{"formula": "first intermediate in the aqueous cleavage of the Si-H bond of Si(GeH3)2(SiH3)-H (a cluster model of SiGe) by OH⁻", "case": "3 further explicit waters, etchant at 1 mol/L, associative path; at this point: adduct", "xc": "ωB97M-V/SMD//B3LYP-D4", "Wiberg bond index of the Si–H bond to the leaving group": 0.91, "IAO partial charge of the central Si [e]": 0.54, "partial charge on the leaving hydrogen from intrinsic atomic orbital analysis [e]": -0.14, "Wiberg bond order of the new Si–O bond": 0.50}
{"formula": "first transition state in the aqueous cleavage of the Si-H bond of Si(SiH3)2(OH)-H (a cluster model of silicon) by OH⁻", "case": "3 further explicit waters, etchant at 1 mol/L, associative path; at this point: Si-O forms", "xc": "ωB97M-V/SMD//B3LYP-D4", "Wiberg bond index of the Si–H bond to the leaving group": 0.83, "IAO partial charge of the central Si [e]": 0.72, "partial charge on the leaving hydrogen from intrinsic atomic orbital analysis [e]": -0.23, "Wiberg index for the partially formed Si-O bond": 0.17}
{"formula": "the intermediate in the aqueous oxidation of the Si-H bond of Si(SiH3)(CH3)(OH)-H (a cluster model of silicon with carbon) by HO2⁻", "case": "3 further explicit waters, etchant at 1 mol/L, multistep oxidation; at this point: adduct", "xc": "ωB97M-V/SMD//B3LYP-D4", "Wiberg bond index of the Si–H bond to the leaving group": 0.86, "IAO partial charge of the central Si [e]": 1.08, "partial charge on the leaving hydrogen from intrinsic atomic orbital analysis [e]": -0.20}
{"formula": "first transition state in the aqueous cleavage of the Si-H bond of Si(GeH3)(OH)2-H (a cluster model of SiGe) by OH⁻", "case": "3 further explicit waters, etchant at 1 mol/L, associative path; at this point: Si-O forms", "xc": "ωB97M-V/SMD//B3LYP-D4", "Wiberg bond index of the Si–H bond to the leaving group": 0.82, "IAO partial charge of the central Si [e]": 1.26, "partial charge on the leaving hydrogen from intrinsic atomic orbital analysis [e]": -0.25, "Wiberg index for the partially formed Si-O bond": 0.19}
{"formula": "the second transition state in the aqueous oxidation of the Si-H bond of Si(OSiH3)(SiH3)(OH)-H (a cluster model of silicon with oxygen) by H2O2", "case": "3 further explicit waters, etchant at 1 mol/L, multistep oxidation; at this point: H-O forms, Si-H breaks, O-O breaks and H transfer", "xc": "ωB97M-V/SMD//B3LYP-D4", "Wiberg bond index of the Si–H bond to the leaving group": 0.54, "IAO partial charge of the central Si [e]": 1.31, "partial charge on the leaving hydrogen from intrinsic atomic orbital analysis [e]": -0.19}
{"formula": "the first intermediate in the aqueous cleavage of the Si-H bond of Si(OH)3-H by F⁻", "case": "3 further explicit waters, etchant at 1 mol/L, associative path; at this point: adduct", "xc": "ωB97M-V/SMD//B3LYP-D4", "Wiberg bond index of the Si–H bond to the leaving group": 0.81, "IAO partial charge of the central Si [e]": 1.67, "partial charge on the leaving hydrogen from intrinsic atomic orbital analysis [e]": -0.27, "Wiberg bond order of the new Si–F bond": 0.45}
{"formula": "the second transition state in the aqueous cleavage of the Si-H bond of Si(OH)2F-H by HF2⁻", "case": "3 further explicit waters, etchant at 1 mol/L, associative path; at this point: Si-H breaks and H transfer", "xc": "ωB97M-V/SMD//B3LYP-D4", "Wiberg bond index of the Si–H bond to the leaving group": 0.33, "IAO partial charge of the central Si [e]": 1.90, "partial charge on the leaving hydrogen from intrinsic atomic orbital analysis [e]": -0.29}
{"formula": "first transition state in the aqueous oxidation of the Si-H bond of Si(GeH3)2(OH)-H (a cluster model of SiGe) by HO2⁻", "case": "3 further explicit waters, etchant at 1 mol/L, multistep oxidation; at this point: Si-O forms", "xc": "ωB97M-V/SMD//B3LYP-D4", "Wiberg bond index of the Si–H bond to the leaving group": 0.85, "IAO partial charge of the central Si [e]": 0.81, "partial charge on the leaving hydrogen from intrinsic atomic orbital analysis [e]": -0.21, "Wiberg index for the partially formed Si-O bond": 0.16}
{"formula": "first transition state in the aqueous oxidation of the Si-H bond of Si(SiH3)3-H (a cluster model of silicon) by H2O2 with NH3", "case": "3 further explicit waters, etchant at 1 mol/L, its parts already together, multistep oxidation; at this point: Si-O forms", "xc": "ωB97M-V/SMD//B3LYP-D4", "Wiberg bond index of the Si–H bond to the leaving group": 0.81, "IAO partial charge of the central Si [e]": 0.13, "partial charge on the leaving hydrogen from intrinsic atomic orbital analysis [e]": -0.23, "Wiberg index for the partially formed Si-O bond": 0.19}
{"formula": "first intermediate in the aqueous cleavage of the Si-H bond of SiF3-H by water", "case": "3 further explicit waters, in pure water, associative path; at this point: adduct", "xc": "ωB97M-V/SMD//B3LYP-D4", "Wiberg bond index of the Si–H bond to the leaving group": 0.83, "IAO partial charge of the central Si [e]": 1.80, "partial charge on the leaving hydrogen from intrinsic atomic orbital analysis [e]": -0.25, "Wiberg bond order of the new Si–O bond": 0.57}
{"formula": "second intermediate in the aqueous oxidation of the Si-H bond of Si(SiH3)2(OH)-H (a cluster model of silicon) by peracetic acid", "case": "3 further explicit waters, etchant at 1 mol/L, multistep oxidation; at this point: adduct", "xc": "ωB97M-V/SMD//B3LYP-D4", "Wiberg bond index of the Si–H bond to the leaving group": 0.92, "IAO partial charge of the central Si [e]": 0.61, "partial charge on the leaving hydrogen from intrinsic atomic orbital analysis [e]": -0.14}
{"formula": "first transition state in the aqueous cleavage of the Si-H bond of Si(OSiH3)(SiH3)(OH)-H (a cluster model of silicon with oxygen) by HF2⁻", "case": "3 further explicit waters, etchant at 1 mol/L, associative path; at this point: Si-F forms", "xc": "ωB97M-V/SMD//B3LYP-D4", "Wiberg bond index of the Si–H bond to the leaving group": 0.86, "IAO partial charge of the central Si [e]": 1.24, "partial charge on the leaving hydrogen from intrinsic atomic orbital analysis [e]": -0.21, "Wiberg index for the partially formed Si-F bond": 0.17}
{"formula": "second transition state in the aqueous cleavage of the Si-H bond of Si(GeH3)2(OH)-H (a cluster model of SiGe) by OH⁻", "case": "3 further explicit waters, etchant at 1 mol/L, associative path; at this point: Si-H breaks", "xc": "ωB97M-V/SMD//B3LYP-D4", "Wiberg bond index of the Si–H bond to the leaving group": 0.11, "IAO partial charge of the central Si [e]": 1.15, "partial charge on the leaving hydrogen from intrinsic atomic orbital analysis [e]": -0.49}
{"formula": "first transition state in the aqueous oxidation of the Si-H bond of Si(OSiH3)3-H (a cluster model of silicon's native oxide) by HO2⁻", "case": "3 further explicit waters, etchant at 1 mol/L, multistep oxidation; at this point: Si-O forms", "xc": "ωB97M-V/SMD//B3LYP-D4", "Wiberg bond index of the Si–H bond to the leaving group": 0.84, "IAO partial charge of the central Si [e]": 1.64, "partial charge on the leaving hydrogen from intrinsic atomic orbital analysis [e]": -0.20, "Wiberg index for the partially formed Si-O bond": 0.15}
{"formula": "solution-phase Si(GeH3)3-H (in H2O)", "case": "reactant state, dash marks the bond to be attacked", "xc": "ωB97M-V/SMD//B3LYP-D4", "Wiberg bond index of the Si–H bond to the leaving group": 0.96, "IAO partial charge of the central Si [e]": 0.14, "partial charge on the leaving hydrogen from intrinsic atomic orbital analysis [e]": -0.10, "HOMO energy level (E_HOMO) [eV]": -9.488, "lowest unoccupied molecular orbital (LUMO) energy (state may be diffuse) [eV]": 1.269}
{"formula": "second transition state in the aqueous oxidation of the Si-H bond of SiH2F-H by HO2⁻", "case": "3 further explicit waters, etchant at 1 mol/L, multistep oxidation; at this point: H-O forms, Si-H breaks, O-O breaks and H transfer", "xc": "ωB97M-V/SMD//B3LYP-D4", "remark": "probably too high, as this functional overestimates saddles with a long O-O bond", "Wiberg bond index of the Si–H bond to the leaving group": 0.53, "IAO partial charge of the central Si [e]": 1.20, "partial charge on the leaving hydrogen from intrinsic atomic orbital analysis [e]": -0.16}
{"formula": "second transition state in the aqueous oxidation of the Si-H bond of Si(SiH3)3-H (a cluster model of silicon) by H2O2", "case": "3 further explicit waters, etchant at 1 mol/L, multistep oxidation; at this point: H-O forms, Si-H breaks and O-O breaks", "xc": "ωB97M-V/SMD//B3LYP-D4", "Wiberg bond index of the Si–H bond to the leaving group": 0.71, "IAO partial charge of the central Si [e]": 0.34, "partial charge on the leaving hydrogen from intrinsic atomic orbital analysis [e]": -0.11}
{"formula": "first transition state in the aqueous cleavage of the Si-H bond of Si(OSiH3)3-H (a cluster model of silicon's native oxide) by HF", "case": "3 further explicit waters, etchant at 1 mol/L, associative path; at this point: Si-F forms and H transfer", "xc": "ωB97M-V/SMD//B3LYP-D4", "Wiberg bond index of the Si–H bond to the leaving group": 0.84, "IAO partial charge of the central Si [e]": 1.64, "partial charge on the leaving hydrogen from intrinsic atomic orbital analysis [e]": -0.21, "Wiberg index for the partially formed Si-F bond": 0.25}
{"formula": "the first transition state in the aqueous cleavage of the Si-H bond of SiH(SiH3)2-H (a cluster model of silicon) by F⁻", "case": "4 further explicit waters, etchant at 1 mol/L, associative path; at this point: Si-F forms", "xc": "ωB97M-V/SMD//B3LYP-D4", "Wiberg bond index of the Si–H bond to the leaving group": 0.96, "IAO partial charge of the central Si [e]": 0.26, "partial charge on the leaving hydrogen from intrinsic atomic orbital analysis [e]": -0.12, "Wiberg index for the partially formed Si-F bond": 0.07}
{"formula": "intermediate in the aqueous cleavage of the Si-H bond of Si(SiH3)2(OH)-H (a cluster model of silicon) by OH⁻", "case": "3 further explicit waters, etchant at 1 mol/L, associative path; at this point: adduct", "xc": "ωB97M-V/SMD//B3LYP-D4", "Wiberg bond index of the Si–H bond to the leaving group": 0.89, "IAO partial charge of the central Si [e]": 0.75, "partial charge on the leaving hydrogen from intrinsic atomic orbital analysis [e]": -0.18}
{"formula": "first transition state in the aqueous oxidation of the Si-H bond of SiH(SiH3)2-H (a cluster model of silicon) by H2O2 with NH3", "case": "3 further explicit waters, etchant at 1 mol/L, its parts already together, multistep oxidation; at this point: Si-O forms", "xc": "ωB97M-V/SMD//B3LYP-D4", "Wiberg bond index of the Si–H bond to the leaving group": 0.94, "IAO partial charge of the central Si [e]": 0.30, "partial charge on the leaving hydrogen from intrinsic atomic orbital analysis [e]": -0.14, "Wiberg index for the partially formed Si-O bond": 0.19}
{"formula": "second transition state in the aqueous cleavage of the Si-H bond of Si(OSiH3)3-H (a cluster model of silicon's native oxide) by water", "case": "3 further explicit waters, in pure water, associative path; at this point: Si-H breaks and H transfer", "xc": "ωB97M-V/SMD//B3LYP-D4", "Wiberg bond index of the Si–H bond to the leaving group": 0.34, "IAO partial charge of the central Si [e]": 1.79, "partial charge on the leaving hydrogen from intrinsic atomic orbital analysis [e]": -0.27}
{"formula": "the second transition state in the aqueous oxidation of the Si-H bond of Si(AsH2)(SiH3)(OH)-H (a cluster model of silicon with arsenic) by HO2⁻", "case": "3 further explicit waters, etchant at 1 mol/L, multistep oxidation; at this point: H-O forms, Si-H breaks and O-O breaks", "xc": "ωB97M-V/SMD//B3LYP-D4", "remark": "probably too high, as this functional overestimates saddles with a long O-O bond", "Wiberg bond index of the Si–H bond to the leaving group": 0.59, "IAO partial charge of the central Si [e]": 1.04, "partial charge on the leaving hydrogen from intrinsic atomic orbital analysis [e]": -0.12}
{"formula": "aqueous SiF3-H", "case": "before any attack on the bond shown by the dash", "xc": "ωB97M-V/SMD//B3LYP-D4", "Wiberg bond index of the Si–H bond to the leaving group": 0.87, "IAO partial charge of the central Si [e]": 1.90, "partial charge on the leaving hydrogen from intrinsic atomic orbital analysis [e]": -0.18, "HOMO energy level (E_HOMO) [eV]": -13.462, "lowest unoccupied molecular orbital (LUMO) energy (state may be diffuse) [eV]": 1.014}
{"formula": "intermediate in the aqueous oxidation of the Si-H bond of SiH2F-H by HO2⁻", "case": "3 further explicit waters, etchant at 1 mol/L, multistep oxidation; at this point: adduct", "xc": "ωB97M-V/SMD//B3LYP-D4", "Wiberg bond index of the Si–H bond to the leaving group": 0.89, "IAO partial charge of the central Si [e]": 1.08, "partial charge on the leaving hydrogen from intrinsic atomic orbital analysis [e]": -0.23, "Wiberg bond order of the new Si–O bond": 0.47}
{"formula": "the second transition state in the aqueous cleavage of the Si-H bond of SiH3-H by OH⁻", "case": "3 further explicit waters, etchant at 1 mol/L, associative path; at this point: Si-H breaks", "xc": "ωB97M-V/SMD//B3LYP-D4", "Wiberg bond index of the Si–H bond to the leaving group": 0.22, "IAO partial charge of the central Si [e]": 0.93, "partial charge on the leaving hydrogen from intrinsic atomic orbital analysis [e]": -0.48}
{"formula": "first transition state in the aqueous oxidation of the Si-H bond of Si(OSiH3)3-H (a cluster model of silicon's native oxide) by H2O2 with H3O⁺", "case": "3 further explicit waters, etchant at 1 mol/L, its parts already together, multistep oxidation; at this point: Si-O forms and 2 H transfers", "xc": "ωB97M-V/SMD//B3LYP-D4", "Wiberg bond index of the Si–H bond to the leaving group": 0.81, "IAO partial charge of the central Si [e]": 1.61, "partial charge on the leaving hydrogen from intrinsic atomic orbital analysis [e]": -0.22, "Wiberg index for the partially formed Si-O bond": 0.39}
{"formula": "third transition state in the aqueous cleavage of the Si-H bond of SiF3-H by water", "case": "3 further explicit waters, in pure water, associative path; at this point: Si-H breaks and 2 H transfers", "xc": "ωB97M-V/SMD//B3LYP-D4", "Wiberg bond index of the Si–H bond to the leaving group": 0.33, "IAO partial charge of the central Si [e]": 1.97, "partial charge on the leaving hydrogen from intrinsic atomic orbital analysis [e]": -0.25}
{"formula": "second transition state in the aqueous cleavage of the Si-H bond of Si(GeH3)(OH)2-H (a cluster model of SiGe) by water", "case": "3 further explicit waters, in pure water, associative path; at this point: Si-H breaks and H transfer", "xc": "ωB97M-V/SMD//B3LYP-D4", "Wiberg bond index of the Si–H bond to the leaving group": 0.39, "IAO partial charge of the central Si [e]": 1.44, "partial charge on the leaving hydrogen from intrinsic atomic orbital analysis [e]": -0.28}
{"formula": "first transition state in the aqueous oxidation of the Si-H bond of SiH(SiH3)2-H (a cluster model of silicon) by HO2⁻", "case": "1 further explicit water, etchant at 1 mol/L, multistep oxidation; at this point: Si-O forms", "xc": "ωB97M-V/SMD//B3LYP-D4", "Wiberg bond index of the Si–H bond to the leaving group": 0.84, "IAO partial charge of the central Si [e]": 0.29, "partial charge on the leaving hydrogen from intrinsic atomic orbital analysis [e]": -0.23, "Wiberg index for the partially formed Si-O bond": 0.17}
{"formula": "the first transition state in the aqueous cleavage of the Si-H bond of Si(SiH3)(CH3)(OH)-H (a cluster model of silicon with carbon) by water", "case": "3 further explicit waters, in pure water, associative path; at this point: Si-O forms and H transfer", "xc": "ωB97M-V/SMD//B3LYP-D4", "Wiberg bond index of the Si–H bond to the leaving group": 0.76, "IAO partial charge of the central Si [e]": 1.11, "partial charge on the leaving hydrogen from intrinsic atomic orbital analysis [e]": -0.29, "Wiberg index for the partially formed Si-O bond": 0.55}
{"formula": "the second transition state in the aqueous cleavage of the Si-H bond of Si(GeH3)2(SiH3)-H (a cluster model of SiGe) by HF2⁻", "case": "3 further explicit waters, etchant at 1 mol/L, associative path; at this point: Si-H breaks and H transfer", "xc": "ωB97M-V/SMD//B3LYP-D4", "Wiberg bond index of the Si–H bond to the leaving group": 0.32, "IAO partial charge of the central Si [e]": 0.49, "partial charge on the leaving hydrogen from intrinsic atomic orbital analysis [e]": -0.28}